According to DFT (r2SCAN), monoclinic RbNaCN<sub>2</sub> in P2/c has a Na quadrupolar coupling constant C<sub>Q</sub> (absolute value) of 3.84 MHz, a position of the highest-frequency peak in the sodium NQR spectrum of 2.16 MHz, a V<sub>zz</sub> at the C nucleus of -3.82 ×10²¹ V/m², a quadrupole asymmetry parameter for carbon of 0.04, a V<sub>zz</sub> at the N nucleus of 1.40 ×10²¹ V/m² and a quadrupole asymmetry parameter for nitrogen of 0.40.
According to hybrid DFT (HSE06), rhombohedral KNaGa<sub>2</sub>Br<sub>8</sub> in R-3 has a calculated direct gap E<sub>g</sub>^dir of 4.76 eV, a calculated fundamental gap including spin–orbit effects of 4.60 eV and a calculated smallest direct gap including spin–orbit coupling (SOC) of 4.60 eV.
According to DFT (r2SCAN), hexagonal HfZrZn<sub>6</sub> in P-6m2 has a 5d-projected local density of states at the Fermi level per eV per hafnium atom of 1.12, a 4d-projected local density of states at the Fermi level per eV per zirconium atom of 1.13 and a 3d-projected local density of states at the Fermi level per eV per zinc atom of 0.016.
According to r2SCAN+U, monoclinic Hg<sub>2</sub>PdNpO<sub>6</sub> in C2/m has a mean atoms-in-molecules (AIM) basin volume for Hg of 18.4 Å3, a mean atoms-in-molecules (AIM) basin volume for Pd of 15.6 Å3, a mean atoms-in-molecules (AIM) basin volume for Np of 14.0 Å3 and a mean atoms-in-molecules (AIM) basin volume for O of 12.1 Å3.